First-principles data

At the PBE level, zircon (ZrSiO4) shows a mh* (harmonic average over directions) of 2.493 m_e.
According to LDA, hexagonal WMo2TaSe8 [P-6m2, No. 187] (remark: doubtful) has a density of states within about 0.4 eV of the Fermi energy of 0.195 states/eV per atom.